DFT results

At the r²SCAN level, Hf6CoRh5 [Cmmm] shows a net magnetic moment of 0.00 μB per atom. At the r2SCAN+U+rVV10 level, CsSnVBr6 [P312] shows a volume of 37.9 Å³ per atom. According to HSE, CrH2Cl6 [C2/c] has a calculated least direct gap of 1.15 eV. At the r²SCAN level, PdCu5Al2 [Pbam] shows a calculated band gap of 0.00 eV. At the r²SCAN level, UPd2Al3 [P6/mmm] shows a reflectance (450 nm) of 40 %, a reflectance (550 nm) of 53 %, a reflectance (633 nm) of 55 % and a reflectance (650 nm) of 56 %. According to r²SCAN, Ba2Rh3IrO12 [R3m] has a net magnetic moment of 0.21 μB per atom. According to r²SCAN, Ba5RhAu [C2/c] has a field gradient Vzz (Rh) of -7.96 ×10²¹ V/m² and a field gradient's asymmetry (Rh) of 0.44. At the r²SCAN level, Y10Ga3Te3 [P-62m] shows a mean Bader charge (Y) of 1.25 e, a mean Bader charge (Ga) of -2.32 e and a mean Bader charge (Te) of -1.84 e. According to r2SCAN with spin–orbit coupling, KTlHgSe2 [Pccm] has a r2SCAN gap with the coupling of 1.67 eV. At the r2SCAN+rVV10 level, K2CaYbBi2 [P-4m2] shows an electrons per atom (filled shells, K 3p) of 6.0, a band centre from the valence band top (filled shells, K 3p) of -15.86 eV, an electrons per atom (filled shells, Yb 5d) of 1.5, an electrons per atom (filled shells, Yb 4f) of 13.9, a band centre from the valence band top (filled shells, Yb 4f) of -0.03 eV and an electrons per atom (filled shells, Bi 6s) of 1.7. According to r²SCAN, Pd2PtCu5 [I4/mmm] has a states at the Fermi level of 0.34 per eV per atom. According to r²SCAN, Sc12NiIn3 [P4/mmm] has a magnetisation of 0.17 T and a spin polarisation at Fermi level of 58 %. According to r²SCAN, NbV2Al2 [C2/m] has a mean interband ε2 from 800 to 2500 nm of 45. According to r²SCAN, Hf4Al2CN [P-3m1] has a field gradient Vzz (Al) of -4.83 ×10²¹ V/m², a field gradient's asymmetry (Al) of 0.00, a quadrupole coupling size (Al) of 17.1 MHz, a highest NQR line (Al) of 5.14 MHz, a field gradient Vzz (C) of 0.47 ×10²¹ V/m² and a field gradient's asymmetry (C) of 0.00. According to r²SCAN, PdPt2Be3 [P-3m1] has a states at the Fermi level per eV per atom of its element (Pd 4d) of 0.51 and a states at the Fermi level per eV per atom of its element (Pt 5d) of 0.45. At the r²SCAN level, Pb2PtO6 [Pnnm] shows a distance to the next valence band of 0.00 eV. According to r2SCAN+rVV10, NiCrTe4 [C2/m] has an elastic constant (C44) of 27.1 GPa, an elastic constant (C55) of 16.9 GPa, an elastic constant (C66) of 7.3 GPa, an elastic constant (C15) of -12.7 GPa, an elastic constant (C25) of 0.3 GPa and an elastic constant (C35) of -14.2 GPa. According to r²SCAN, barium cerium oxide [Imma] has a shear modulus of 48.7 GPa, a Young's modulus of 129 GPa, a Poisson ratio of 0.32, a density of 6.30 g/cm³, a hydrostatic bulk modulus of 118 GPa and a universal anisotropy index of 0.16. In the lab, BaCeO3 (perovskite type, Pnma) shows a density of 6.355 g/cm³ (X-ray cell volume). According to r2SCAN+U+rVV10, KTlV2Br8 [R-3] has an electron density of states mass of 16 m_e, an effective density of conduction states at 300 K of 1.5e+21 per cm³, a distance to the next conduction band of its spin of 0.03 eV, a hole mass of 13 m_e, a hole density of states mass of 13 m_e and an effective density of valence states at 300 K of 1.1e+21 per cm³. At the r²SCAN level, ZrPtZnIn [F-43m] shows an electrons per atom (filled shells, Zr 4d) of 3.3, a band centre from the Fermi level (filled shells, Zr 4d) of -3.08 eV, an electrons per atom (filled shells, Pt 5d) of 9.0, a band centre from the Fermi level (filled shells, Pt 5d) of -4.12 eV, an electrons per atom (filled shells, Zn 3d) of 9.9 and a band centre from the Fermi level (filled shells, Zn 3d) of -8.27 eV. According to r2SCAN+rVV10, Ca4Te3S [P2/c] has a shear modulus of 30.3 GPa, a Young's modulus of 74.5 GPa, a Poisson ratio of 0.23, a density of 4.03 g/cm³, a hydrostatic bulk modulus of 45.5 GPa and a universal anisotropy index of 0.47. At the r²SCAN level, LaYNi2Si4 [Amm2] shows a bulk modulus of 122 GPa. According to r²SCAN, orthorhombic OsB2 [Pmmn] has an elastic constant (C44) of 190 GPa, an elastic constant (C55) of 87.1 GPa and an elastic constant (C66) of 207 GPa. According to r²SCAN, Sr2CaZn2 [P4/mbm] has a resistivity times mean free path along worst axis of 18.1 ×10⁻¹⁶ Ω m². At the r²SCAN level, BeMnSe2 [I-42d] shows a Neel temperature of 222 K, a mean field temperature of 353 K, a Curie Weiss temperature of -371 K, a magnon bandwidth of 39 meV, a fastest magnon speed of 16 km/s and a slowest magnon speed of 11 km/s. At the r2SCAN+U level, CuMgMn4O8 [P1] shows an elastic constant (C44) of 66.9 GPa, an elastic constant (C55) of 69.7 GPa, an elastic constant (C66) of 24.0 GPa, an elastic constant (C14) of -3.2 GPa, an elastic constant (C15) of 4.2 GPa and an elastic constant (C16) of -0.7 GPa. According to r²SCAN, Y3ScMg [C2/m] has an elastic constant (C11) of 80.7 GPa, an elastic constant (C12) of 19.1 GPa, an elastic constant (C13) of 34.7 GPa, an elastic constant (C22) of 73.7 GPa, an elastic constant (C23) of 27.4 GPa and an elastic constant (C33) of 70.0 GPa. According to r2SCAN+rVV10, C16H12AgClN2O4S [P-1] has an elastic constant (C44) of 4.3 GPa, an elastic constant (C55) of 7.1 GPa, an elastic constant (C66) of 2.7 GPa, an elastic constant (C14) of -1.8 GPa, an elastic constant (C15) of -3.2 GPa and an elastic constant (C16) of -1.2 GPa. At the r²SCAN level, YPd8Zn2 [C2/m] shows a permittivity at 633 nm (ε1) of -3.9 and a permittivity at 633 nm (ε2) of 23. According to r²SCAN, Sr2Ni4ZnGe3 [P-4m2] has a volume of 17.2 Å³ per atom. At the r²SCAN level, Pt3CuAl [Cmcm] shows a colour CIELAB (L*) of 81, a colour CIELAB (a*) of 1, a colour CIELAB (b*) of 5 and a colour CIELAB (C*) of 6. According to r²SCAN, LaIrCuAl5 [Imm2] has a permittivity at 633 nm (ε1) of -0.32 and a permittivity at 633 nm (ε2) of 25.